Task: estimate the optB88-vdW//rev-vdW-DF2 result for the reaction MoBr4(g) + 1/2 N2H4(g) → MoN(s) + 2 Br2(g) + H2(g) (remark: this method missed its lab check, putting depositions too far uphill).
Answer: electronic reaction energy 1.49 eV, reaction free energy with each gas at 1 bar (200 °C) 0.61 eV, reaction free energy with each gas at 1 bar (300 °C) 0.48 eV and reaction free energy with each gas at 1 bar (400 °C) 0.35 eV

Task: estimate the DFT (r2SCAN) result for Pd substituting for Ba in tetragonal BaTiO3 (remark: the perfect host is probably unstable at 0 K).
Answer: distance from the Pd atom to its nearest neighbour, O (charge +2) 1.90 Å, displacement of the Pd atom from the lattice site (charge +2) 1.00 Å, distance from the Pd atom to its nearest neighbour, O (charge +1) 1.94 Å, displacement of the Pd atom from the lattice site (charge +1) 1.28 Å, distance from the Pd atom to its nearest neighbour, O (charge 0) 2.03 Å and displacement of the Pd atom from the lattice site (charge 0) 1.48 Å

Q: What does r2SCAN+rVV10 give for the band of the bend of OH bonded to Si (mixed with the motion of the slab's own bonds; one mode per cell) at the reacting site after the step O-SiMe3* + SiH2Cl2 → O-SiH2Cl* + SiMe3Cl (earlier: SiMe3(NMe2) binds at O-H and loses NMe2 as HNMe2) on α-cristobalite SiO2(101) with 4.9 single silanols per nm² (1.6 nm² cell) (remark: not checked against measurements; the product may have lower forms; less sure, as it couples to atoms that were held)?
A: The infrared intensity (per cell, field normal to the surface) is 42 km/mol.

Task: estimate the harmonic transition-state theory on RPBE//rev-vdW-DF2 result for the reaction NiCp(NO)* → Ni(cyclo[CCHCHCHCH])(NO)* + H* on Ni-terminated δ-Ni2Si(100) (axes b < a < c) precovered with 3.8 Cl per nm² (periodic surface cell of 1.05 square nanometres) (remark: the layer rearranges into a higher form than its reference, and a lower one may exist; an adsorbate's ring lies on the surface, and has nearly left its metal; no saddle was found on the path; may be too fast, as any rise to the separated fragments isn't counted).
Answer: log10 of the forward rate constant in s⁻¹ (200 °C) -2.2, log10 of the forward rate constant in s⁻¹ (300 °C) 0.6 and log10 of the forward rate constant in s⁻¹ (400 °C) 2.6

Q: What does DFT (r2SCAN) give for an O atom (bonded to 3 In; 3.00 Å from the defect) at an O vacancy holding one H (charge -1; as H on metal; the missing O was bonded to 2 In and 2 Ga; nearest metals Ga at 2.3 Å, In at 2.3 Å, Ga at 2.5 Å, In at 2.7 Å and Ga at 2.8 Å) in amorphous In-Ga-O with In:Ga = 1:1 (remark: not checked against measurements; a learned potential made the glass; it may ionize in a larger cell; metals trap two of the electrons, and in HSE06 such forms are almost never as stable as charge +1; without the cell's charged background, about 0.2 eV higher per unit of positive charge; with the core hole its sign may differ)?
A: The initial-state O 1s binding-energy shift (relative to its element's mean in the defect-free film) is -0.30 eV and the initial-state O 1s binding-energy shift (relative to the same atom without the defect) is -0.11 eV.

Q: What does HSE06-D3(BJ)//r2SCAN+rVV10 give for the reaction AlCl* + F* + SiCl4(g) → AlCl2* + SiFCl3(g) at a top Al atom (originally bonded to 6 F) on sixfold-coordinated site on the α-AlF3 (01-12) surface (in-plane supercell area: 1.92 nm2) (remark: not checked against measurements; a state may be metastable)?
A: The reaction energy of the ligand's uptake is 0.37 eV.

Q: What does DFT (r2SCAN) give for a Zn atom (bonded to 4 O; 2.90 Å from the defect) at interstitial H (charge -1; as a hydroxyl; nearest metals Zn at 2.2 Å, In at 2.5 Å, Zn at 2.5 Å, Zn at 2.6 Å and Zn at 2.7 Å) in amorphous In-Zn-O with In:Zn = 1:2 (remark: not checked against measurements; a learned potential made the glass; it may ionize in a larger cell; metals trap two of the electrons, and in HSE06 such forms are almost never as stable as charge +1; includes a lasting rearrangement of the glass; without the cell's charged background, about 0.2 eV higher per unit of positive charge; with the core hole its sign may differ)?
A: The initial-state Zn 1s binding-energy shift (relative to its element's mean in the defect-free film) is 0.01 eV and the initial-state Zn 1s binding-energy shift (relative to the same atom without the defect) is -0.07 eV.

Task: estimate the dielectric-dependent range-separated hybrid r2SCAN result for interstitial Nb inside the layer in free-standing monolayer 2H-WS2 (remark: the same atoms are lower as another defect; such values missed their lab check).
Answer: transition level above valence band (+1/0) 0.73 eV, transition level below conduction band (+1/0) 2.20 eV, transition level relative to the vacuum level (+1/0) -5.70 eV, transition level above valence band (0/-1) 1.70 eV, transition level below conduction band (0/-1) 1.23 eV and transition level relative to the vacuum level (0/-1) -4.73 eV

Task: estimate the r2SCAN+rVV10 result for the clean GaAs(110) surface after uptake of 5.9 H atoms/nm² (in-plane supercell area: 1.35 nm2).
Answer: number of broken back bonds in the cell 0

Task: estimate the RPBE on r2SCAN geometries result for Be migration by the interstitial mechanism in Ti2AlN (P63/mmc) (remark: not checked against measurements).
Answer: migration barrier (within the (001) plane) 0.85 eV, upper bound on the migration barrier (in all three dimensions) 4.33 eV and solution energy at the highest saddle (against bulk Be) 1.94 eV

Task: estimate the harmonic transition-state theory on RPBE//rev-vdW-DF2 result for the reaction Ru(EtCp)(dmpd)* → Ru(dmpd)* + (EtCp)* on Ru(10-15) precovered with 11.8 H per nm² (1.69 nm² cell, dmpd: 2,4-dimethylpentadienyl) (remark: the barrier may be far too high, as the path may not begin at the reactant's lowest pose; DFT didn't follow the whole path; may be too fast, as any rise to the separated fragments isn't counted).
Answer: log10 of the reaction probability per collision from the gas (300 °C, if the layer doesn't block it) -22.8

Q: What does harmonic transition-state theory on rev-vdW-DF2 give for the reaction MoOF4* → MoF4* + O* on Mo(110) precovered with 10.7 F per nm² (1.12 nm² cell) (remark: this method missed its lab check on clean surfaces' barriers; the layer has a lower arrangement that the search missed; the layer rearranges into a higher form than its reference, and a lower one may exist; the barrier may be far too high, as the top wasn't joined to the reactant; no saddle, as the path falls straight to the products; may be too fast, as any rise to the separated fragments isn't counted)?
A: The log10 of the reaction probability per collision from the gas (300 °C, if the layer doesn't block it) is 0.0.

Task: estimate the hybrid DFT (HSE06) result for an O atom (bonded to 4 Al at 1.83 to 1.98 Å; 2.4 Å from the defect's centre; 2.7 Å into the amorphous Al2O3 from the interface at the Ga face (0001) of Al0.25Ga0.75N) at an O vacancy with added F (charge +1; 0.8 Å into the amorphous Al2O3 from the interface at the Ga face (0001) of Al0.25Ga0.75N) in a stack of Al0.25Ga0.75N(0001) with an overlayer of Al2O3 (remark: one small model of the interface; the glass has partly ordered).
Answer: intrinsic-atomic-orbital (IAO) charge of O (ground state) -0.86 e

Task: estimate the HSE06 on r2SCAN geometries result for an O atom (bonded to 3 Ga; 3.07 Å from the defect) at an O vacancy holding one H (charge -1; as H on metal; the missing O was bonded to 1 In and 2 Ga; nearest metals In at 1.8 Å, Ga at 2.0 Å, Ga at 2.2 Å, Ga at 3.3 Å and Ga at 3.5 Å) in amorphous In-Ga-O with In:Ga = 1:5 (remark: such values missed their lab check; a learned potential made the glass; metals trap two of the electrons, and in HSE06 such forms are almost never as stable as charge +1).
Answer: quadrupole coupling C_Q of ¹⁷O 5.21 MHz

Q: What does optB88-vdW//rev-vdW-DF2 give for the reaction SiH2I2* → SiHI2* + H* on Si-terminated MnP-type RhSi(011) (axes b < a < c) precovered with 4.4 CH2CHCH2 per nm² (periodic surface cell of 1.58 square nanometres) (remark: the same calculation in rev-vdW-DF2 missed its lab check on clean surfaces' barriers; the barrier may be too low, as DFT didn't follow the whole path)?
A: The activation barrier from the adsorbed reactant is 1.37 eV and the energy of the transition state relative to the gas-phase reactant is 0.73 eV.

Task: estimate the B2GP-PLYP-D3(BJ)//ωB97X-D3(BJ) result for the gas-phase dissociative ionization e⁻ + Ni(OH)(dmap) → Ni(dmap) + OH⁺ + 2 e⁻ (dmap: 1-dimethylamino-2-propoxo) (remark: not checked against measurements; spin-contaminated; an electronic state is unsure).
Answer: thermochemical threshold energy at 0 K 17.73 eV